First-principles data

Ni2Al3 [P-3m1], titanium on the nickel site by RPBE (remark: not checked against measurements) → ΔEf relative to the most stable Ti site (Ni-rich limit set by E_f = 0 for a native defect) 2.15 eV, ΔEf relative to the most stable Ti site (Al-rich limit set by E_f = 0 for a native defect) 1.25 eV, defect formation energy relative to the lowest-energy Ti site, with chemical potentials halfway between their extremes 1.70 eV
CuAl2 [I4/mcm], titanium on the aluminum site by GGA-PBEsol (remark: not checked against measurements) → ΔEf relative to the most stable Ti site (Cu-rich limit set by E_f = 0 for a native defect) 0.00 eV, ΔEf relative to the most stable Ti site (Al-rich limit set by E_f = 0 for a native defect) 0.00 eV, defect formation energy relative to the lowest-energy Ti site, with chemical potentials halfway between their extremes 0.00 eV
MoSi2 [I4/mmm], titanium on the molybdenum site by RPBE (remark: not checked against measurements) → ΔEf relative to the most stable Ti site (Mo-rich limit set by E_f = 0 for a native defect) 2.84 eV, ΔEf relative to the most stable Ti site (Si-rich limit set by E_f = 0 for a native defect) 0.00 eV, defect formation energy relative to the lowest-energy Ti site, with chemical potentials halfway between their extremes 0.00 eV
NiAl [Pm-3m], titanium on the aluminum site by GGA-PBEsol (remark: not checked against measurements) → ΔEf relative to the most stable Ti site (Ni-rich limit set by E_f = 0 for a native defect) 0.00 eV, ΔEf relative to the most stable Ti site (Al-rich limit set by E_f = 0 for a native defect) 0.00 eV, defect formation energy relative to the lowest-energy Ti site, with chemical potentials halfway between their extremes 0.00 eV
Al3Nb [I4/mmm], Ti on Nb's site, D022 structure by r²SCAN (remark: not checked against measurements) → ΔEf relative to the most stable Ti site (Al-rich limit set by E_f = 0 for a native defect) 0.00 eV, ΔEf relative to the most stable Ti site (Nb-rich limit set by E_f = 0 for a native defect) 1.05 eV, defect formation energy relative to the lowest-energy Ti site, with chemical potentials halfway between their extremes 0.00 eV
ZrSi2 [Cmcm], titanium on the silicon site, Wyckoff 4c site of Si, shortest interatomic distance 2.60 Å (to Si) by GGA-PBEsol (remark: not checked against measurements; it's magnetic in only some functionals) → ΔEf relative to the most stable Ti site (Zr-rich limit set by E_f = 0 for a native defect) 0.76 eV, ΔEf relative to the most stable Ti site (Si-rich limit set by E_f = 0 for a native defect) 5.33 eV, defect formation energy relative to the lowest-energy Ti site, with chemical potentials halfway between their extremes 2.59 eV
Ni2Si [Pnma], Ti on Ni's site, the 4c Ni site whose nearest neighbor is Si at 2.29 Å by RPBE (remark: not checked against measurements) → ΔEf relative to the most stable Ti site (Ni-rich limit set by E_f = 0 for a native defect) 1.64 eV, ΔEf relative to the most stable Ti site (Si-rich limit set by E_f = 0 for a native defect) 0.48 eV, defect formation energy relative to the lowest-energy Ti site, with chemical potentials halfway between their extremes 0.48 eV
CuAl [C2/m], titanium on the aluminum site, Al 4i site having Cu as its 1NN at 2.50 Å, cell setting with β = 125° by RPBE (remark: not checked against measurements) → ΔEf relative to the most stable Ti site (Cu-rich limit set by E_f = 0 for a native defect) 0.18 eV, ΔEf relative to the most stable Ti site (Al-rich limit set by E_f = 0 for a native defect) 0.70 eV, defect formation energy relative to the lowest-energy Ti site, with chemical potentials halfway between their extremes 0.30 eV